Calculated properties

According to r2SCAN+rVV10, the etch step (*O)Si(OH)3 + H2O(g) + H2O(g) → *OH + H2O(g) + Si(OH)4(g) (H2O breaking the last Si-O back bond, with a second H2O as the proton's relay; once the site has reacted with 2 H2O) on α-cristobalite SiO2(101) with 4.9 Q3 silanols per nm² (1.63 nm² cell) has a ZPE correction to the co-adsorption energy of the two molecules in the pre-reaction state of 0.23 eV and a zero-point contribution to the reaction energy with reactants and products both at infinite separation of -0.02 eV.